Simulation summary

Compound	Method	Remark	Energy change of the surface reaction, each species adsorbed on its own [eV]
Ti(CH3)I3* + H* → TiI3* + CH4* on γ-TiAl(110) (Al termination)	optB88-vdW//rev-vdW-DF2	this method puts whole depositions too far uphill	0.05